{"formula": "Bi8Lu7MnO32 (1-11) surface", "sg": "C2", "xc": "r²SCAN", "surface energy [J/m²]": 1.03}
{"formula": "BSe", "sg": "R-3m", "xc": "HSE06+D3", "computed least direct gap [eV]": 3.89, "computed band gap with spin-orbit coupling [eV]": 2.41, "density [g/cm³]": 4.84, "energy above competing phases [meV/atom]": 11}
{"formula": "GaInS3", "sg": "P6_1", "xc": "the study of doping limits (r²SCAN, against HSE06's band edges)", "n-type doping limit below the conduction-band bottom [eV]": 0.01, "p-type doping limit above the valence-band top [eV]": 0.84, "lower doping limit [eV]": 0.01}
{"formula": "As4K2Zn5", "sg": "Cmcm", "xc": "HSE06", "computed band gap [eV]": 1.13}
{"formula": "Mg2OsY2", "sg": "I4/mmm", "xc": "r²SCAN+rVV10", "shear modulus [GPa]": 34, "Young's modulus [GPa]": 86}
{"formula": "O4SnV", "sg": "Cmmm", "xc": "r²SCAN+U", "net magnetic moment [μB per atom]": 0.17}
{"formula": "O3SnZr", "sg": "Pbam", "xc": "HSE06", "static dielectric constant": 46.1}
{"formula": "B3V", "sg": "C2/m", "xc": "r²SCAN", "volume [Å³ per atom]": 7.7}
{"formula": "CoMn5", "sg": "Cmmm", "xc": "r²SCAN", "volume [Å³ per atom]": 13.6}
{"formula": "GeNbTe6", "sg": "P-1", "xc": "r²SCAN+rVV10", "computed band gap [eV]": 0.00}
{"formula": "As2BaCdO7", "sg": "P-1", "xc": "HSE06", "computed least direct gap [eV]": 4.76}
{"formula": "triiron silicide", "sg": "Fm-3m", "xc": "PET-OMATPES, in a cluster expansion on structures that the potential relaxed and DFT didn't", "disordering temperature by a learned potential's cluster expansion [K]": 1240, "temperature of full disorder by a learned potential's cluster expansion [K]": 1310, "share of antisites at 1000 K by a learned potential's cluster expansion [%]": 0.2, "ordering energy by a learned potential's cluster expansion [meV per atom]": 86}
{"formula": "La5Os2O12", "sg": "C2/m", "xc": "r²SCAN", "elongation of the equilibrium shape": 1.17, "flatness of the equilibrium shape": 1.02, "share of the equilibrium shape on its main form of face [%]": 43, "mean surface energy of the equilibrium shape [J/m²]": 0.916, "formation energy of a 5 nm particle [eV per atom]": -2.765, "sphericity of the equilibrium shape": 0.90}
{"formula": "CsI7La2", "sg": "Cmmm", "xc": "HSE06", "computed band gap [eV]": 2.94}
{"formula": "Al2GeZr (101) surface", "sg": "I4/mmm", "xc": "r²SCAN", "work function [eV]": 4.28}
{"formula": "Ca3Ge4Ni4 (111) surface", "sg": "I-43m", "case": "no spin", "xc": "r²SCAN", "surface energy [J/m²]": 1.30}
{"formula": "Ag5Au4Zn2 (20-5) surface", "sg": "C2/m", "xc": "r²SCAN", "surface energy [J/m²]": 1.03}
{"formula": "Zr3Co8Al", "sg": "R3m", "xc": "r²SCAN", "shear modulus [GPa]": 51, "Young's modulus [GPa]": 139}
{"formula": "B1 lead(II) sulfide", "xc": "HSE06", "computed band gap [eV]": 0.83, "expt.": "band gap = 0.41 eV (direct)"}
{"formula": "δ-calcium tellurite", "xc": "r²SCAN+rVV10", "shear modulus [GPa]": 17, "Young's modulus [GPa]": 42}
{"formula": "orthorhombic yttrium molybdate", "sg": "Pbcn", "xc": "HSE06", "computed least direct gap [eV]": 5.54}
{"formula": "Y3SnC", "sg": "Pm-3m", "xc": "r²SCAN", "volume [Å³ per atom]": 23.3}
{"formula": "Y3Co3Cu", "sg": "Cmcm", "xc": "r²SCAN", "net magnetic moment [μB per atom]": 0.00}
{"formula": "CuIrMg2O6", "sg": "P1", "xc": "r²SCAN", "remark": "the magnetic order is undecided", "net magnetic moment [μB per atom]": 0.00}
{"formula": "N11Si6Y3", "sg": "P4bm", "xc": "HSE06", "computed band gap [eV]": 4.34}
{"formula": "Ti2GeO6", "sg": "P-31m", "xc": "HSE06", "computed least direct gap [eV]": 3.55}
{"formula": "Ga3Mg3Ni (113) surface", "sg": "C2/m", "case": "no spin", "xc": "r²SCAN", "surface energy [J/m²]": 0.95}
{"formula": "GaLa3Te2", "sg": "Fddd", "xc": "r²SCAN", "formation energy [eV per atom]": -1.46}
{"formula": "AlAuSc", "sg": "P-62c", "xc": "r²SCAN+rVV10, with faces that a learned potential relaxed and DFT didn't", "formation energy of a 5 nm particle, from slabs that a learned potential relaxed and DFT didn't [eV per atom]": -0.565}
{"formula": "SmGa2", "sg": "P6/mmm", "xc": "r²SCAN", "bulk modulus [GPa]": 80}
{"formula": "Mg4ZrTi5O16", "sg": "Cm", "case": "(10-1) surface", "xc": "r²SCAN", "surface energy [J/m²]": 1.14}
{"formula": "AgBi3 (021) surface", "sg": "Imm2", "xc": "r²SCAN+rVV10", "surface energy [J/m²]": 0.48}